Formula	Symmetry	Case	experimental value	Method	Remark	Result
manganese tetraboride	Immm	under biaxial strain of +2.4% in the (100) plane, other dimensions fixed	-	r²SCAN	-	total magnetic moment per atom 0.1 μB/atom
Mn2NiPdAl4	Pmmm	+4.5% biaxial strain in the (001) plane	-	r²SCAN	-	electronic DOS in a window of about ±0.4 eV centered on the Fermi energy 0.398 states/eV per atom; near-E_F spin polarization -0.90 %; maximum atom-resolved spin moment 3.027 Bohr magnetons
Al2Co3W	P4/mmm	-	-	r²SCAN	-	heat of formation -0.3 eV/atom
Ru3WHf2Si3	Amm2	-	-	r²SCAN	-	electronic DOS in a window of about ±0.2 eV centered on the Fermi energy 0.543 states/eV per atom
TiZrSrBaO6	F-43m	ε = +4.5% along [001], all other strain components zero	-	rev-vdW-DF2	-	elastic strain energy 22.88 meV/atom; uniaxial stress (tension positive) 10.96 GPa
ZnAu5Sr	I-4m2	-	-	PET-MAD-S 1.6 (machine-learned potential)	-	V/N 20 Å³ per atom
sodium titanium disulfide	P-3m1	at a pressure of 10 GPa	-	revTPSS	-	electronic DOS in a window of about ±0.2 eV centered on the Fermi energy 0.469 states/eV per atom; average Fermi velocity 3.951 10⁵ m/s
InHg2AgSe4	P1	-	-	HSE	doubtful: it includes the strain energy of another functional's geometry	total-energy difference E − E(ordered I-42m) 7.011 meV/atom
AgWSr2O6	C2/m	-	-	TM	doubtful: it includes the strain energy of another functional's geometry	heat of formation -2.2 eV/atom
Mg4ZnS5	R3m	+0.75% uniaxial strain along [11-20]	-	SevenNet-l3i5 (machine-learned potential)	-	elastic strain energy 0.235 meV/atom; uniaxial stress (tension positive) 0.442 GPa
Pt2RhFe5	I4/mmm	under biaxial strain of +2% in the (001) plane, other dimensions fixed	-	r²SCAN	-	total magnetic moment per atom 2.1 μB/atom
W2S3	P21/m	ε_biax = +0.5% in the (001) plane	-	r²SCAN	-	computed energy band gap 0.0 eV
ordered Ta1.5Nb0.5O5	P1	-	-	HSE	-	computed energy band gap 4.4 eV
Li2CaPH	Cmcm	-	-	LDA	-	computed minimum direct energy gap 1.534 eV
Ni2TaHg	P4/mmm	-	-	LDA (VWN)	-	electronic DOS in a window of about ±0.2 eV centered on the Fermi energy 0.478 states/eV per atom; average Fermi velocity 3.913 10⁵ m/s
cubic perovskite BaNiO3	Pm-3m	on the lattice of SrNiO3	-	MN15-L	-	electronic DOS in a window of about ±0.2 eV centered on the Fermi energy 0.748 states/eV per atom; maximum atom-resolved spin moment 0.978 Bohr magnetons
AgAu2Y3Cd2Mg	Amm2	Amm2-ordered, unlike-pair fraction 67%	-	TM	-	electronic DOS in a window of about ±0.4 eV centered on the Fermi energy 0.673 states/eV per atom
Mo3Ti3CN2	P31m	-	-	GGA-PBEsol	-	V/N 12 Å³ per atom
C12H10Br2ZnN2O4	P-1	fixed C12H10Cl2ZnN2O4 cell	-	r2SCAN+D3(BJ)	-	computed minimum direct energy gap 2.378 eV
Co5TiGe4	P4/mmm	-	-	GGA-PBEsol	-	reflectance (589 nm) 53.29 %; index of refraction n for 589 nm light 3.446; absorption index k at 589 nm 3.122; index of refraction n for 193 nm light 1.541; absorption index k at 193 nm 3.038
SnPb2ZnS4	C2/m	-	-	GGA-PBEsol	-	elastic Debye temperature θ_D 184.0 K
Gd2S2Te	P-3m1	fixed Ac2S2Te cell	-	PBEsol+U+SOC	-	maximum atom-resolved spin moment 6.843 Bohr magnetons; largest magnitude of the atomic orbital moment μ_L 0.007 Bohr magnetons
InSc2S	P63/mmc	-	-	GGA-PBEsol	-	frequency of the lowest Γ-point optical mode (negative values denote imaginary frequencies) 61.93 cm-1
CuAu-ordered Ga2PAs	P-4m2	-1% biaxial strain in the (001) plane	-	GGA-PBEsol	doubtful	directionally averaged long-wavelength refractive index 3.474
SiGeO4	I-4	-	-	mBJ	-	energy at which optical absorption first reaches 10 per micrometre 8.706 eV; reflectance (589 nm) 2.842 %; index of refraction n for 589 nm light 1.405; absorption index k at 589 nm 0.000; index of refraction n for 193 nm light 1.494; absorption index k at 193 nm 0.000
GaBN2	P3m1	ε_biax = +2% in the (0001) plane	-	SCAN	-	computed energy band gap 3.6 eV
Cu3V	P63/mmc	-	-	LDA	-	V/N 12 Å³ per atom
RuLiO3	R3c	-	-	AM05	-	electronic DOS in a window of about ±0.4 eV centered on the Fermi energy 0.605 states/eV per atom
carbon dioxide	Cc	-	CO2 (solid, Pa-3): density = 1.56 g/cm³ (solid)	HSE	-	density 3.095 g/cc; mean distance to the closest neighbouring atom 1.379 Å; unit-cell edge length a 4.047 Å; b-axis length 6.955 Å; unit-cell parameter c 6.714 Å; angle β between the conventional lattice vectors a and c 91.53 deg
C5H4N2O3Se2	P-1	at 2 GPa	-	HSE06+D3	-	unit-cell edge length a 5.829 Å; b-axis length 7.320 Å; unit-cell parameter c 8.893 Å; density 2.857 g/cc; mean distance to the closest neighbouring atom 1.247 Å
NbCo2Ag	Pm-3m	-	-	rMS-RPBEl	-	electronic DOS in a window of about ±0.4 eV centered on the Fermi energy 0.757 states/eV per atom; total-energy difference E − E(ordered Fm-3m) -0.065 meV/atom
C2H8N4O3	P21/c	at a pressure of 1.5 GPa	-	TASK	doubtful	electron effective mass 4.12 m_0